- FeO<sub>3</sub>Rb<sub>2</sub> in C2/c: r2SCAN+U E<sub>f</sub> -1.6 eV atom⁻¹
- CrVO2F4 in P1: r2SCAN+rVV10 E<sub>f</sub> -2.9 eV atom⁻¹
- antifluorite diberyllium carbide: HSE06+D3 E<sub>f</sub> -0.3 eV atom⁻¹; vs experiment: formation enthalpy -27.06 kcal/mol, or -0.3911 eV/atom (298 K)
- NaSbSe<sub>2</sub> in P2<sub>1</sub>/c: r²SCAN E<sub>f</sub> -0.7 eV atom⁻¹
- nickel(II) chromite in Imma: r²SCAN E<sub>f</sub> -2.0 eV atom⁻¹; vs experiment: NiCr2O4 (phase not stated): formation enthalpy -342 kcal/mol, or -2.119 eV/atom (298 K)
- BaLaO<sub>6</sub>Ti<sub>2</sub> in P4/mmm: GGA-PBE E<sub>f</sub> -3.2 eV atom⁻¹
- CsF<sub>4</sub>H<sub>3</sub> in R3c: r²SCAN E<sub>f</sub> -2.1 eV atom⁻¹
- Co<sub>2</sub>O<sub>5</sub>V in Cc: r²SCAN E<sub>f</sub> -1.8 eV atom⁻¹
- GaO<sub>7</sub>PS in R3: r2SCAN0 E<sub>f</sub> -1.9 eV atom⁻¹
- BCoFe in P6<sub>2</sub>22: r²SCAN E<sub>f</sub> -0.2 eV atom⁻¹
- MnCN2 in R-3m: r2SCAN+rVV10 E<sub>f</sub> -0.3 eV atom⁻¹
- As<sub>3</sub>Ba<sub>4</sub>NaO in I4/mcm: r2SCAN+rVV10 E<sub>f</sub> -1.6 eV atom⁻¹
- ordered Hg<sub>0.5</sub>Cd<sub>0.5</sub>O in Cm: r²SCAN E<sub>f</sub> -0.8 eV atom⁻¹
- AgLiTe in F-43m: r2SCAN+rVV10 E<sub>f</sub> -0.6 eV atom⁻¹
- As<sub>4</sub>Te<sub>3</sub> in R-3m: r2SCAN+rVV10 E<sub>f</sub> 0.1 eV atom⁻¹
- Be<sub>4</sub>CoOs in Imm2: r²SCAN E<sub>f</sub> -0.2 eV atom⁻¹
- AlCuTa in Cmcm: r²SCAN E<sub>f</sub> -0.3 eV atom⁻¹
- BaCa<sub>2</sub>F<sub>6</sub> in Immm: r²SCAN E<sub>f</sub> -4.2 eV atom⁻¹
- Cs2K2BeP2 in R-3m: r2SCAN+rVV10 E<sub>f</sub> -0.5 eV atom⁻¹
- CoIO<sub>4</sub>Re in R3m: r²SCAN E<sub>f</sub> -1.3 eV atom⁻¹
- BeS<sub>2</sub>Zn in F-43m: r²SCAN E<sub>f</sub> -1.1 eV atom⁻¹
- Rh<sub>2</sub>SnY<sub>6</sub> in Immm, spin-paired calculation: r²SCAN E<sub>f</sub> -0.7 eV atom⁻¹
- Cl<sub>4</sub>CsMo in Cmcm: r2SCAN+U E<sub>f</sub> -1.6 eV atom⁻¹
- epsilon-iron(III) oxyhydroxide: r2SCAN+U E<sub>f</sub> -1.5 eV atom⁻¹; vs experiment: FeO(OH) (goethite (α), Pnma): formation enthalpy -559.3 kJ/mol (298 K)
- LiInO2 in R-3m: r²SCAN E<sub>f</sub> -1.9 eV atom⁻¹
- NaSrLuCl6 in R3: GGA-PBE E<sub>f</sub> -2.3 eV atom⁻¹
- CsMgO<sub>4</sub>V in F-43m: r²SCAN E<sub>f</sub> -2.7 eV atom⁻¹
- aluminum monophosphide in Aem2: HSE E<sub>f</sub> -0.6 eV atom⁻¹; vs experiment: AlP (F-43m): formation enthalpy -166.5 kJ/mol, or -0.8628 eV/atom (single crystal, 298 K)
- AsKNi<sub>2</sub>Sn in P3m1: r²SCAN E<sub>f</sub> -0.2 eV atom⁻¹
- Na2LaAcS4 in R-3m: r2SCAN+rVV10 E<sub>f</sub> -2.1 eV atom⁻¹
- ScVNiB6 in Pmma: r²SCAN E<sub>f</sub> -0.7 eV atom⁻¹
- yttrium oxide fluoride in R-3m, spin-paired calculation: HSE06+D3 E<sub>f</sub> -4.1 eV atom⁻¹